Computed values

Crystal, Symmetry, Theory, Remark, Magnetic moment per atom [μ_B/atom]
orthorhombic Pd₂Li₅, Ibam, r²SCAN, -, 0.00
cubic Ir₄Mg₄Ba₃, I4̄3m, r²SCAN, -, 0.00
orthorhombic Nb₂EuSrO₆, Cmmm, r²SCAN, the magnetic order is undecided, 0.70
rhombohedral LiCl·6H₂O, R3̄, r²SCAN+D3, -, 0.00
orthorhombic PSI₂Cl, Pnma, r²SCAN+D4, -, 0.00
Sr3ICl5, R3m, HSE06+D3, -, 0.00
Heusler InAu₂Nd, -, r²SCAN+rVV10, 4f moments left out, 0.00
rhombohedral Be₄MgY₂S, R3̄m, r²SCAN, -, 0.00
Ag3BiCl6, C2/m, r²SCAN, -, 0.00
orthorhombic Y₂RbTe₅, Fmm2, r²SCAN+rVV10, the magnetic order is undecided, 0.00
monoclinic KAsSeS, Cm, rev-vdW-DF2, -, 0.00
rhombohedral Ni₂Sr₃O₆, R3̄c, HSE, -, 0.00